Computed values

| formula | symmetry | system | theory | remark | electronic DOS in a window of about ±0.2 eV centered on the Fermi energy [states/eV per atom] |
|---|---|---|---|---|---|
| MgY2S3 | P-3m1 | - | LDA | doubtful | 0.256 |
| (100)-oriented Sc₃Se₂Si surface | Immm | 7.6 Å film | LDA | - | 0.534 |
| (001)-oriented AsPd₄ surface | P-42₁c | 5.7 Å film | HSEsol | - | 0.348 |
| (110)-oriented AuMoV₂ surface | P4/mmm | 4.4 Å film | GGA-PBEsol | - | 1.284 |